Simulation summary

crystal & symmetry & case & method & remark & result \\
\hline
tetragonal Ti$_3$MnPd$_4$ & #123 & (110) face, 6.5 Å slab & DFT (r2SCAN) & doubtful & work function Φ 4.37 eV \\
monoclinic YScAlInN$_4$ & #10 & - & HSEsol & - & calculated VBM–CBM gap 2.52 eV \\
tetragonal Nb$_2$PdSi$_2$ & #127 & (100) face, 12.8 Å slab & DFT (PBEsol) & - & surface energy 2.62 J/m^2 \\
Rh2AgZn3 & Cmmm & (010) surface, 12.7 Å film & rev-vdW-DF2 & - & work function Φ 5.01 eV \\
orthorhombic YMnSi & #62 & - & DFT (r2SCAN) & - & lattice constant a 6.985 angstrom; b lattice parameter 4.122 angstrom; unit-cell edge length c 8.001 angstrom \\
monoclinic Mg$_3$Cd$_3$S$_4$Te$_2$ & #8 & Li incorporated on the Mg sublattice (site 1 of 3), 1/9 substitution & DFT (PBEsol) & doubtful & substitution energy E$_{sub}$ 0.72 eV \\
monoclinic ordered Ga$_{0.4}$Al$_{0.6}$P & #8 & - & WC & - & calculated largest gap near E$_F$ 1.370 eV; calculated ε(lowest unoccupied) − ε(highest occupied) 1.370 eV \\
L21 GdPd$_2$In & - & (110) face, 9.5 Å slab & hybrid DFT (HSE06) & - & magnetic moment per atom 1.81 μB/atom \\
hexagonal Mn & #194 & (0001) face, 9.9 Å slab & DFT (r2SCAN) & - & surface energy 2.99 J/m^2 \\
hexagonal Ti$_3$Co$_2$Cu$_3$ & #189 & - & SCAN+rVV10 & - & density of states within about 0.2 eV of the Fermi energy 0.558 states/eV per atom \\
Mg3La4Y & P4/mmm & - & HSEsol & - & density of states within about 0.2 eV of the Fermi energy 1.016 states/eV per atom \\
tetragonal BaAl$_2$S$_4$ & #125 & neutral interstitial Al, 28-atom supercell, referenced to the pure elements & DFT-LDA & doubtful: it includes the strain energy of another functional's geometry & defect formation enthalpy ΔH$_f$ 2.41 eV \\
tetragonal CrRh$_2$Co & #139 & (100) face, 3.7 Å slab & DFT (PBEsol) & doubtful & work function Φ 4.81 eV \\
cubic Pd$_4$Al & #198 & Ni incorporated on the Pd sublattice (site 1 of 2), 3.12% Ni-doped & DFT (PBEsol) & - & density of states within about 0.4 eV of the Fermi energy 0.735 states/eV per atom \\
Ca2MgAg4Al3 & P-4m2 & Ti substituting for Ca, 25% Ti & DFT (PBEsol) & - & density of states within about 0.4 eV of the Fermi energy 0.497 states/eV per atom; spin polarization P close to the Fermi level 0.51 %; M$_{tot}$ per cell 0.493 μB; maximum local spin moment 0.409 μB \\
monoclinic RuNi$_4$Si$_{10}$ & #12 & Pd incorporated on the Ni sublattice (site 2 of 2), 1/12 substitution & DFT (r2SCAN) & - & lattice constant a 6.647 angstrom; b lattice parameter 3.846 angstrom; unit-cell edge length c 16.04 angstrom; average bond length at the dopant site (8 nearest neighbors) 2.462 angstrom; per-atom volume change ΔV/V$_0$ 1.489 % \\
monoclinic Ca$_2$CuGe$_2$ & #12 & - & DFT (PBEsol) & - & lowest Γ-point phonon frequency excluding acoustic modes (imaginary reported as negative) 82.44 cm-1 \\
Pb2Ge8Se3STe6 & Cm & - & hybrid DFT (HSE06) & - & calculated VBM–CBM gap 0.79 eV \\
CsRhSe2 & P-3m1 & (11-20) surface, 7.7 Å film & DFT (r2SCAN) & - & E$_{vac}$ − E$_{VBM}$ 3.14 eV \\
calcium titanate-type MgAl$_2$O$_4$ & - & Te incorporated on the Al sublattice, 1/12 substitution & DFT (PBEsol) & - & substitution energy E$_{sub}$ 9.45 eV \\
tetragonal HgGa$_2$Po$_4$ & #121 & (101) face, 11.0 Å slab & HISS+SOC & - & E$_{vac}$ − E$_{VBM}$ 4.67 eV \\
RuRh2Co & P4/mmm & (110) surface, 3.7 Å film & DFT (PBEsol) & - & average nearest-neighbor distance ⟨d$_{NN}$⟩ 2.424 angstrom; height difference between the highest and lowest nuclei in the film 1.845 angstrom; smallest interatomic separation 2.378 angstrom \\
cubic Pt$_3$Bi$_2$Se$_2$ & #199 & Pd incorporated on the Pt sublattice, 1/12 substitution & PET-OMat-S (machine-learned potential) & - & substitution energy E$_{sub}$ -0.13 eV \\
Cu3S2Cl2 & I213 & - & MACE-MPA-0 (machine-learned potential) & - & incompressibility 45 GPa \\
tetragonal Co$_2$NiCu & #119 & (100) face, 5.3 Å slab & DFT (PBEsol) & - & density of states within about 0.2 eV of the Fermi energy 1.270 states/eV per atom; maximum local spin moment 1.888 μB \\
Rb2NaIrBr6 & P-3m1 & (10-10) surface, 12.7 Å film & DFT (r2SCAN) & - & electron affinity χ 3.00 eV \\
tetragonal Ba$_2$Ag$_2$SeTeF$_2$ & #99 & neutral H interstitial defect, calculated in a cell of 32 atoms & hybrid DFT (HSE06) & - & calculated largest gap near E$_F$ 1.315 eV; calculated ε(lowest unoccupied) − ε(highest occupied) 1.315 eV; M$_{tot}$ per cell 1 μB; maximum local spin moment 0.188 μB \\
stannite CuZn$_2$InS$_4$ & - & - & DFT-LDA & - & calculated largest gap near E$_F$ 0.595 eV; calculated ε(lowest unoccupied) − ε(highest occupied) 0.595 eV \\
NiCuAl2 & Fm-3m & (110) surface, 4.1 Å film & hybrid DFT (HSE06) & doubtful & work function Φ 4.72 eV \\
tetragonal TiMoCo$_6$ & #123 & neutral vacant Ti site, 32-atom supercell, referenced to the pure elements & DFT (r2SCAN) & doubtful & defect formation enthalpy ΔH$_f$ 2.30 eV \\
rhombohedral LiSr$_3$TaO$_6$ & #167 & neutral vacant Ta site, calculated in a cell of 44 atoms & revM11 & doubtful & calculated largest gap near E$_F$ 5.647 eV \\
monoclinic Mg$_2$ZnHgSSe$_3$ & #6 & - & MACE-MPA-0 (machine-learned potential) & - & ΔH$_f$ -0.88 eV/atom \\